{"compound": "gaseous CH3CH", "method": "ωB97M-V//ωB97X-D3(BJ)", "remark": "not checked against measurements; a ground state's spin is unsure", "EA_ad [eV]": 0.36}
{"compound": "gaseous Ta(NtBu)(OH)3", "system": "name: (tert-butylimido)trihydroxotantalum", "method": "ωB97M-V//ωB97X-D3(BJ)", "remark": "not checked against measurements; the ion is at best metastable", "EA_ad [eV]": -0.32, "anion VDE [eV]": 1.06}
{"compound": "gaseous SiHFI2", "system": "name: fluorodiiodosilane", "method": "r2SCAN-D4//ωB97X-D3(BJ)", "remark": "not checked against measurements", "EA_ad [eV]": 1.35, "anion VDE [eV]": 2.62}
{"compound": "gaseous Al(OMe)3", "system": "name: trimethoxoaluminium", "method": "CCSD(T)//ωB97X-D3(BJ)", "remark": "not checked against measurements; the ion is at best metastable", "EA_ad [eV]": 0.10, "anion VDE [eV]": 1.19}
{"compound": "gaseous SiMe3(NCO)", "system": "name: (isocyanato)trimethylsilane", "method": "B2GP-PLYP-D3(BJ)//ωB97X-D3(BJ)", "remark": "not checked against measurements; the ion is at best metastable; a dipole-bound anion wouldn't show in this basis", "EA_ad [eV]": -0.71}
{"compound": "gaseous SiCl2(acac)", "system": "name: (acetylacetonato)dichlorosilicon", "method": "ωB97M-V//ωB97X-D3(BJ)", "remark": "not checked against measurements", "EA_ad (rearranged anion structure) [eV]": 1.17}
{"compound": "gaseous CHF3", "system": "name: trifluoromethane", "method": "PBE0-D3(BJ)//ωB97X-D3(BJ)", "remark": "not checked against measurements; the ion is at best metastable", "adiabatic electron affinity (anion is a weakly bound complex of fragments) [eV]": -0.86, "negative-ion vertical detachment energy (ion made up of loosely held fragments) [eV]": 3.39}
{"compound": "gaseous Al(acac)2", "system": "name: bis(acetylacetonato)aluminium", "method": "B2GP-PLYP-D3(BJ)//ωB97X-D3(BJ)", "remark": "not checked against measurements; a ground state's spin is unsure", "EA_ad [eV]": 1.05, "anion VDE [eV]": 1.30}
{"compound": "gaseous SiCl3(NHMe2)", "system": "name: trichloro(dimethylamine)silicon", "method": "ωB97M-V//ωB97X-D3(BJ)", "remark": "not checked against measurements", "adiabatic electron affinity (anion is a weakly bound complex of fragments) [eV]": 2.75}
{"compound": "gaseous CF3CHFCF2", "method": "ωB97M-V//ωB97X-D3(BJ)", "remark": "not checked against measurements", "EA_ad (rearranged anion structure) [eV]": 2.89}
{"compound": "gaseous Mo(NH2)3", "system": "name: triamidomolybdenum", "method": "CCSD(T)//ωB97X-D3(BJ)", "remark": "not checked against measurements; spin-contaminated", "EA_ad [eV]": 0.38, "anion VDE [eV]": 0.34}
{"compound": "gaseous NbI", "system": "name: niobium monoiodide", "method": "CCSD(T)//ωB97X-D3(BJ)", "remark": "not checked against measurements; a ground state's spin is unsure", "EA_ad [eV]": 1.30}
{"compound": "gaseous RhF2Cl", "system": "name: chlorodifluororhodium", "method": "ωB97M-V//ωB97X-D3(BJ)", "remark": "not checked against measurements; a ground state's spin is unsure", "EA_ad [eV]": 3.85, "anion VDE [eV]": 4.14}
{"compound": "gaseous SnH3(iPr)", "system": "name: trihydrido(isopropyl)tin", "method": "r2SCAN-D4//ωB97X-D3(BJ)", "remark": "not checked against measurements; the ion is at best metastable", "EA_ad [eV]": -0.33, "anion VDE [eV]": 1.07}
{"compound": "gaseous RhCp(thf)", "system": "name: (cyclopentadienyl)(tetrahydrofuran)rhodium", "method": "B2GP-PLYP-D3(BJ)//ωB97X-D3(BJ)", "remark": "not checked against measurements; a ground state's spin is unsure", "adiabatic electron affinity (anion is a weakly bound complex of fragments) [eV]": 0.04, "negative-ion vertical detachment energy (ion made up of loosely held fragments) [eV]": 0.89}
{"compound": "gaseous GeMe2F2", "system": "name: difluorodimethylgermane", "method": "r2SCAN-D4//ωB97X-D3(BJ)", "remark": "not checked against measurements; the ion is at best metastable; a dipole-bound anion wouldn't show in this basis", "EA_ad [eV]": -0.12}
{"compound": "gaseous Mn(CO)2", "system": "name: dicarbonylmanganese", "method": "CCSD(T)//ωB97X-D3(BJ)", "remark": "not checked against measurements; spin-contaminated; a ground state's spin is unsure", "EA_ad [eV]": 0.62}
{"compound": "gaseous OiPr", "system": "name: isopropoxyl radical", "method": "r2SCAN-D4//ωB97X-D3(BJ)", "remark": "this method's mean absolute error is over its lab check's limit", "EA_ad [eV]": 1.67}
{"compound": "gaseous BCl2(OEt)", "system": "name: dichloro(ethoxy)borane", "method": "B2GP-PLYP-D3(BJ)//ωB97X-D3(BJ)", "remark": "not checked against measurements; the ion is at best metastable; a dipole-bound anion wouldn't show in this basis", "EA_ad [eV]": -0.35}
{"compound": "gaseous GaMe2(vinyl)", "system": "name: dimethyl(vinyl)gallium", "method": "B2GP-PLYP-D3(BJ)//ωB97X-D3(BJ)", "remark": "not checked against measurements; the ion is at best metastable", "EA_ad [eV]": -0.06, "anion VDE [eV]": 0.65}
{"compound": "gaseous AlEtCl2", "system": "name: dichloro(ethyl)aluminium", "method": "PBE0-D3(BJ)//ωB97X-D3(BJ)", "remark": "not checked against measurements", "EA_ad [eV]": 0.92, "anion VDE [eV]": 1.99}
{"compound": "gaseous InH(NMe3)", "system": "name: hydrido(trimethylamine)indium", "method": "r2SCAN-D4//ωB97X-D3(BJ)", "remark": "not checked against measurements; the ion is at best metastable; a dipole-bound anion wouldn't show in this basis", "adiabatic electron affinity (anion is a weakly bound complex of fragments) [eV]": 0.04}
{"compound": "gaseous WOCl", "system": "name: chlorooxotungsten", "method": "B2GP-PLYP-D3(BJ)//ωB97X-D3(BJ)", "remark": "not checked against measurements; a ground state's spin is unsure", "EA_ad [eV]": 1.86, "anion VDE [eV]": 1.97}
{"compound": "gaseous ZrCl2Br", "system": "name: bromodichlorozirconium", "method": "ωB97M-V//ωB97X-D3(BJ)", "remark": "not checked against measurements; a ground state's spin is unsure; spin-contaminated", "EA_ad [eV]": 1.46, "anion VDE [eV]": 1.54}